DFT results

At the LDA on rescaled PBEsol geometries level, the open step along [11-2] on the (111) surface of nickel disilicide (fluorite structure, unreconstructed, terrace ending in a whole Si-Ni-Si layer, one layer high, from the vicinal (021) surface with terraces 3.8 Å wide, third lowest-energy edge termination in PBEsol at midway chemical potentials, whose least coordinated atom is Si with 4 neighbours, stoichiometric) (remark: the same calculation in r2SCAN+rVV10 missed its lab check) shows a ledge formation energy per edge repeat unit of 1569 meV and a step formation energy β per unit length of 238.8 meV/Å.
According to transition-state theory on rev-vdW-DF2//r²SCAN+rVV10, the reaction O-H* + MoCl5 → O-MoCl4* + HCl at a full inhibitor layer of butylphosphonic acid (bound by BuPO3H2 + OH* → PC4H10O3* + H2O; 5.4 per nm²) on amorphous Al<sub>2</sub>O<sub>3</sub> film surface with an areal OH density of 7.2/nm² (1.11 nm² surface unit cell, gas-phase pressure of 10 Pa) (remark: not checked against measurements; from a constrained structure, not a true saddle; one patch of a glass that a learned potential made; the final products' energy is unknown; the reference layer relaxed to a lower form; the slab has a lower form; with estimated vibrations) has a log10 of the net rate per site in s⁻¹ at 250 °C, ignoring competing reactions of -91.2, a log10 of the net rate per site in s⁻¹ at 400 °C, ignoring competing reactions of -71.4 and a log10 of the net rate per site in s⁻¹ at 550 °C, ignoring competing reactions of -58.8.
According to HSE06-D3(BJ)//r²SCAN+rVV10, the reaction OH* + iPrOH → OiPr* + H2O (iPrOH = isopropanol) on amorphous SiO<sub>2</sub> film surface with an areal OH density of 4.1/nm² (in-plane cell area 1.45 nm²) (remark: not checked against measurements; one patch of a glass that a learned potential made; the slab has a lower form) has a reaction energy from the separated reactants to the separated products of -0.16 eV.
At the LAK on r²SCAN geometries level, an O atom (bonded to 4 Zn; 3.13 Å from the defect) at interstitial H (charge -1; as H on metal; nearest metals Zn at 1.7 Å, Zn at 1.7 Å, Zn at 2.6 Å, In at 3.0 Å and Zn at 3.1 Å) in non-crystalline In-Zn oxide of metal composition In:Zn = 1:3 (remark: such values missed their lab check; a learned potential made the glass; usually not the lowest form at this charge; includes a lasting rearrangement of the glass; the sign means little, as η is near 1) shows a ¹⁷O quadrupole coupling constant (C_Q) of 2.56 MHz.